Task: estimate the r2SCAN meta-GGA result for substitutional titanium on the vanadium site (site 3 of 3) in vanadium tungsten nitride (VWN2) (No. 156) (on 1 of 12 sublattice sites).
Answer: energy of substitution -1.25 eV

Task: estimate the DFT-LDA result for substitutional niobium on the hafnium site in hafnium copper silicide (Hf4CuSi) (No. 124) (on 1 of 16 sublattice sites).
Answer: electronic DOS in a window of about ±0.4 eV centered on the Fermi energy 0.933 states/eV per atom

Q: What does BEEF-vdW give for the (110) face of Pt2Au intermetallic (No. 139) (t_film = 9.9 Å)?
A: The vacuum work function is 5.76 eV.

Q: What does DFT (PBEsol) give for the (10-10) surface of TiTaC2 (P-3m1) (3.6 Å film)?
A: The surface energy per unit area is 3.22 J/m^2.

Task: estimate the HSE06 hybrid DFT result for HfTi2GeO8 (No. 71).
Answer: lattice parameter along the a axis 6.017 Å, unit-cell edge length b 6.464 Å, c 6.548 Å, volumetric mass density 6.192 g/cm³, mean nearest-neighbor separation 1.925 Å and min. internuclear distance 1.873 Å

Q: What does PET-OMat-S (machine-learned potential) give for the (110) surface of V3W (Fm-3m) (6.4 Å film)?
A: The surface energy per unit area is 2.60 J/m^2.

Q: What does DFT (PBEsol) give for a (100) thin film of V2MnPd8 intermetallic (~13 Å thick, indexed on the ordered crystal's axes, outermost Pd replaced by Ni) (remark: doubtful: the cells may be in different spin or electronic states, so their differences needn't come from the stated change)?
A: The magnetization M is 0.16 μB/atom.

Q: What does MACE-MPA-0 (machine-learned potential) give for Hf4ZrCo5 intermetallic (No. 123)?
A: The E_f is -0.37 eV per atom.